When an O vacancy in amorphous In-Ga-Zn oxide (In:Ga:Zn = 5:1:6) (162-atom sample no. 5) is calculated with HSE06 (remark: a learned potential made the glass; not checked against measurements), the macroscopic migration barrier, highest saddle on the easiest long-range path minus deepest-site energy, q = +2 is 1.15 eV.
When silicon substituting for indium together with added hydrogen near the amorphous HfO$_{2}$/amorphous In$_{2}$O$_{3}$ interface (distance from interface 1 into the amorphous In$_{2}$O$_{3}$: 3.1 Å) is calculated with r2SCAN (remark: one site in one model; includes a wider rearrangement of the stack; not checked against measurements), the E$_{b}$(H) referenced to H interstitial 4.9 Å inside a-In$_{2}$O$_{3}$, bound > 0, E$_{F}$ = E$_{V}$ of a-In$_{2}$O$_{3}$ is -0.25 eV, the H dissociation energy to interstitial H 4.9 Å into a-In$_{2}$O$_{3}$, E$_{F}$ at mid-gap of a-In$_{2}$O$_{3}$ is -0.35 eV and the E$_{b}$ (positive if bound) vs. interstitial H 4.9 Å into amorphous In$_{2}$O$_{3}$, E$_{F}$ at the conduction band minimum of amorphous In$_{2}$O$_{3}$ is -0.43 eV.
We ran HSE06-D3(BJ)//r²SCAN+rVV10 with a CCSD(T) cluster correction on the etch step (*O)3Si(OCH3) + H2O(g) → (*O)3Si(OH) + CH3OH(g) (H2O replacing OCH3) on α-cristobalite SiO2(101) with 4.9 single silanols per nm² (1.63 nm² cell) (remark: r2SCAN+rVV10 missed its lab check on barriers) and found that its E$_{a}$ (from the adsorbed state) is 1.76 eV, its energy of the transition state with respect to the infinitely separated reactants is 1.08 eV and its E$_{a}$,rev (from adsorbed products) is 1.58 eV.
We ran harmonic transition-state theory on r²SCAN+rVV10//rev-vdW-DF2 on the CH$_{3}$C(C)CC(CH$_{3}$)CHO + O → CH$_{3}$C(C)CC(CH$_{3}$)CO + OH reaction with all species adsorbed on Ru(10$\bar{1}$1) (remark: the same calculation in rev-vdW-DF2 missed its lab check on barriers; a lower path, on which other bonds change too, may exist) and found that its log10 k$_{fwd}$ (s⁻¹ per site, unit coverages) at 200 °C is -1.9, its log10 k$_{fwd}$ (s⁻¹ per site, unit coverages) at 300 °C is 0.8, its log10 k$_{fwd}$ (s⁻¹ per site, unit coverages) at 400 °C is 2.7 and its log₁₀(k_−1/s⁻¹), reverse step, per site with θ = 1 for each reacting adsorbate, T = 300 °C is 0.9.